Computed values

AlMoNbTa [P4mm, #99]
functional: LAK
DOS within ~0.2 eV of EF: 0.537 states/eV per atom
average vF: 3.362 10⁵ m/s

ZnPd6Nb [P4/mmm, #123]
functional: PBEsol
DOS within ~0.2 eV of EF: 0.473 states/eV per atom
polycrystalline shear modulus in the Voigt-Reuss-Hill approximation: 81.71 GPa
Young's modulus (Voigt–Reuss–Hill average): 215.8 GPa
C11: 274.8 GPa
C12: 165.7 GPa
C13: 166.4 GPa

IrCoHf2Zr2Si4 [C222, #21], on the lattice of Zr2Ta2CoIrSi4
functional: HSE06
DOS within ~0.2 eV of EF: 0.374 states/eV per atom
spin polarization near EF: 12.66 %
highest spin moment of any atom: 1.741 μ_B

Al2In3Ta3 [P-62m, #189]
functional: r²SCAN+SOC
DOS within ~0.2 eV of EF: 0.452 states/eV per atom

η-Sn4Au [Ccce, #68]
functional: optB86b-vdW
DOS within ~0.2 eV of EF: 0.459 states/eV per atom

IrLaSiN [P4/nmm, #129]
functional: HSE06
DOS within ~0.2 eV of EF: 0.211 states/eV per atom

HfTiPd [P4/nmm]
functional: r2SCAN
DOS within ~0.2 eV of EF: 0.638 states/eV per atom

MgPd5 [P-62m, #189], on the lattice of Pd5Zn
functional: mBEEF
remark: doubtful
DOS within ~0.2 eV of EF: 1.171 states/eV per atom